{"formula": "elemental silicon", "case": "Sn_Si–V_Si complex, total magnetic moment 2 μB for q = 0 and 1 μB for q = -1", "xc": "HISS", "remark": "it has rearranged away from the named sites; the spin is unsure; other motions may carry the capture; such barriers missed their lab check, and real ones can be far lower", "Marcus barrier for hole capture in charge state -1 [eV]": 1.22}
{"formula": "monoclinic HfO2", "sg": "P21/c", "case": "vacancy of Hf, net spin 1 μB at charge -1 and 0 μB at charge -2, in a metastable form at charge -2", "xc": "HISS", "remark": "one charge is never the lowest (negative U); one vibration describes it poorly; the host also self-traps holes; such barriers missed their lab check, and real ones can be far lower", "Marcus barrier for hole capture in charge state -2 [eV]": 0.12}
{"formula": "β-Ga2O3", "sg": "C2/m", "case": "Te on O's site, on the O site with 3 Ga neighbours at a mean 1.91 Å, net spin 1 μB at charge +5 and 0 μB at charge +4", "xc": "HSE06", "remark": "it has rearranged away from the named sites; one charge is never the lowest (negative U); the same atoms are lower as another defect; an unsure charge correction; such barriers missed their lab check, and real ones can be far lower", "Marcus barrier for electron capture in charge state +5 [eV]": 0.70}
{"formula": "wurtzite GaN", "sg": "P63mc", "case": "Pt on Ga's site, net spin 3 μB at charge 0 and 2 μB at charge -1", "xc": "HSE06", "remark": "the carrier changes its orbital on the way; such barriers missed their lab check, and real ones can be far lower", "Marcus barrier for electron capture in charge state 0 [eV]": 0.02, "classical barrier for hole capture at charge state -1 (configuration-coordinate diagram) [eV]": 1.51, "Marcus barrier for hole capture in charge state -1 [eV]": 1.36}
{"formula": "beta-trisilicon tetranitride", "case": "Si_i center, total magnetic moment 0 μB for q = +2 and 1 μB for q = +1", "xc": "HSE06", "remark": "other motions may carry the capture; such barriers missed their lab check, and real ones can be far lower", "Marcus barrier for hole capture in charge state +1 [eV]": 0.73}
{"formula": "4H-SiC", "sg": "P63mc", "case": "Ni on Si's site, on the hexagonal site of Si, net spin 3 μB at charge -1 and 2 μB at charge -2", "xc": "HISS", "remark": "such barriers missed their lab check, and real ones can be far lower", "Marcus barrier for electron capture in charge state -1 [eV]": 0.71}
{"formula": "α-quartz SiO2", "sg": "P3221", "case": "Zr on Si's site, net spin 0 μB at charge 0 and 1 μB at charge -1", "xc": "HISS", "remark": "the same atoms are lower as another defect; from an extrapolated curve; such barriers missed their lab check, and real ones can be far lower", "Marcus barrier for electron capture in charge state 0 [eV]": 0.14}
{"formula": "indium gallium zinc oxide", "sg": "P2/m", "case": "Se_O center, cation-ordered model, O sublattice site surrounded by 2 Ga + 2 Zn at 2.03 Å on average, spin moment 1 μB at charge +3 and 0 μB at charge +2, higher-energy local minimum at charge +3", "xc": "HSE06", "remark": "one charge is never the lowest (negative U); one charge would lose its carrier to a band; from an extrapolated curve; such barriers missed their lab check, and real ones can be far lower", "Marcus barrier for electron capture in charge state +3 [eV]": 1.01, "Marcus barrier for hole capture in charge state +2 [eV]": 0.30}
{"formula": "bixbyite In2O3", "sg": "Ia-3", "case": "Cr on In's site, on the In site with 6 O neighbours at a mean 2.19 Å, net spin 2 μB at charge +1 and 3 μB at charge 0, in a metastable form at charge 0", "xc": "r2SCAN", "remark": "from an extrapolated curve; such barriers missed their lab check, and real ones can be far lower", "Marcus barrier for electron capture in charge state +1 [eV]": 0.05}